{"compound": "tetragonal Cu2CdSnTe4(101)/cubic ZrO2(111) junction", "method": "r2SCAN+rVV10", "separation work [J/m²]": 0.577, "shortest distance across the interface [Å]": 2.08, "interface dipole [eV]": 0.915}
{"compound": "orthorhombic PtO2(110)/cubic Si(100) junction, fit 3", "method": "r2SCAN+rVV10", "separation work [J/m²]": 4.00, "shortest distance across the interface [Å]": 1.62, "interface dipole [eV]": 2.10}
{"compound": "hexagonal V2AlC(0001)/tetragonal PtS(101) junction", "method": "r2SCAN+rVV10", "remark": "this method failed a lab check: work of separation", "separation work [J/m²]": 3.65}
{"compound": "rhombohedral InSe(0001)/monoclinic LaVO4(010) junction", "method": "r2SCAN+rVV10", "separation work [J/m²]": 0.277, "shortest distance across the interface [Å]": 2.92, "interface dipole [eV]": -0.0839}
{"compound": "P63mc MoN(11-20) on P63/mmc Ru(10-11)", "method": "r2SCAN+rVV10", "separation work [J/m²]": 5.01, "shortest distance across the interface [Å]": 2.04, "Φ(MoN) − Φ(Ru) [eV]": -0.955}
{"compound": "I4/mmm Sr2ZnN2(001) on Pm-3m SrTiO3(110), fit 2", "method": "r2SCAN+rVV10", "separation work [J/m²]": 0.809, "shortest distance across the interface [Å]": 2.44, "interface dipole [eV]": -2.28}
{"compound": "cubic Al(111)/hexagonal Ru7B3(0001) junction", "method": "r2SCAN+rVV10", "separation work [J/m²]": 4.93, "shortest distance across the interface [Å]": 2.42, "Φ(Al) − Φ(Ru7B3) [eV]": -0.575}
{"compound": "Pm-3m LuPd(110) on P42/mnm IrO2(110)", "method": "r2SCAN+rVV10", "separation work [J/m²]": 4.17, "shortest distance across the interface [Å]": 2.12, "Φ(LuPd) − Φ(IrO2) [eV]": -2.60}